According to DFT (r2SCAN), trigonal GeSi₂ [P3̄m1] (at 1 gigapascals) has a ΔV/V of -1.089 %.
At the DFT (PBEsol) level, tetragonal Y₂O₂Te [I4/mmm] (at 10 gigapascals) shows a ΔV/V of -9.152 %.
At the DFT (PBEsol) level, rhombohedral SnGe₃S₂Se₂ [R3m] (at 1.5 gigapascals) shows a ΔV/V of -2.833 %.
At the hybrid DFT (HSE06) level, hexagonal Mg₃BN₃ (at 12 gigapascals) shows a ΔV/V of -8.698 %.
At the hybrid DFT (HSE06) level, trigonal radium cadmium antimonide RaCd₂Sb₂ [P3̄m1] (at 6 gigapascals) shows a ΔV/V of -11.14 %.
At the rev-vdW-DF2 level, 3R-MoS2 [R3m] (at 2 GPa) shows a ΔV/V of -3.956 %.
According to r2SCAN+rVV10, trigonal Hf₂Pt₂Se₇Te [P3m1] (at 4 gigapascals) has a ΔV/V of -9.014 %.
At the DFT (PBEsol) level, rhombohedral ZnSiN₂ [R3̄m] (at 8 gigapascals) shows a ΔV/V of -2.940 %.
At the DFT (r2SCAN) level, TaO [R-3m] (at 8 GPa) shows a ΔV/V of -2.722 %.
At the hybrid DFT (HSE06) level, scheelite CaWO₄ (at 12 gigapascals) shows a ΔV/V of -11.12 %.
At the DFT (r2SCAN) level, tetragonal Zr-Ga-Al compound ZrGaAl₂ [I4/mmm] (at 15 gigapascals) shows a ΔV/V of -10.31 %.
At the DFT (r2SCAN) level, wurtzite ZnTe [P63mc] (at 2 GPa) shows a ΔV/V of -3.648 %.
At the DFT (r2SCAN) level, tetragonal calcium gallium oxide Ca₃Ga₂O₆ [I4/mmm] (at 6 gigapascals) shows a ΔV/V of -3.858 %.
At the DFT (r2SCAN) level, ScInN2 [I41/amd] (at 2.5 GPa) shows a ΔV/V of -1.223 %.
At the DFT (r2SCAN) level, delafossite PtCoO₂ (at 10 gigapascals) shows a ΔV/V of -3.529 %.
According to DFT (r2SCAN), tetragonal tin silicide SnSi₅ [I4̄m2] (at 4.5 gigapascals) has a ΔV/V of -4.685 %.